DFT results

formula; symmetry; case; functional; remark; result
Ag3 Mg2 O6 Pt1; -; (010)-oriented film, ~14 Å slab cut parallel to {11-20} of the hexagonal parent structure, with Ba occupying the outermost Mg sites; HISS; -; WF 3.48 eV
As2 P3 Ta5; P6̄m2; Sb_P center (site 2 of 2), 1 out of 9; r²SCAN; -; average DOS within approximately ±0.4 eV of the Fermi level 0.164 states/eV per atom
Cu2 S2 Se1 Si1; Imm2; (010) surface, 11.0 Å thick film; mBEEF; doubtful: it includes the strain energy of another functional's geometry; surface formation energy 0.23 J m⁻²
Ag1 Ga1 Se1 Te1; I2₁2₁2₁; Cu_Ag center, doped with 25% copper; DD-PBE0; doubtful: differences from other cells or methods may come from unequal k-meshes, smearings or other settings; "computed maximum gap around the Fermi energy 0.995 eV; computed gap between the highest occupied and lowest unoccupied levels 0.995 eV"
Na2MnGeO4; Pc; neutral Mn vacancy, 32-atom cell; HSE; -; "computed gap between the highest occupied and lowest unoccupied levels 2.094 eV; cell spin magnetic moment 13 Bohr magnetons; maximum spin magnetic moment on a single atom 4.239 Bohr magnetons"
Cs2AgCl7; I4/mmm; (010) surface, 11.3 Å film; PET-OMat-S (machine-learned potential); -; surface formation energy 0.07 J m⁻²
Cu1 Ni1; R3̄m; (101̄1) surface, 6.4 Å thick film; PET-OMat-S (machine-learned potential); -; surface formation energy 1.92 J m⁻²
Au2 Cs2 S4 Sn1; Fddd; neutral Hᵢ center, 36 atoms/cell; GGA-PBEsol; doubtful: it relaxed to a cell whose proportions differ from the given one's by over 8%; "cell spin magnetic moment 0.998 Bohr magnetons; maximum spin magnetic moment on a single atom 0.161 Bohr magnetons"
N1 Ni2 Si2 Sr1; I4/mmm; La_Sr center, 1 out of 5; HSE; -; substitution energy E_sub -1.11 eV
Li2GeF6; P42/mnm; (101) surface, 8.1 Å film; r2SCAN+rVV10; -; electron affinity (EA) 1.86 eV
VSn2Se6; P-31m; sheet, 2 layers; GGA-PBEsol; doubtful: the cells may differ in a second way, such as a distortion that only some of them made, so their differences needn't come from the stated change; average DOS within approximately ±0.2 eV of the Fermi level 0.274 states/eV per atom
Ge3 Si1; C2; neutral Si_Ge center (site 5 of 5), 24-atom cell, Ge-rich growth conditions; GGA-PBEsol; -; defect formation energy -0.41 eV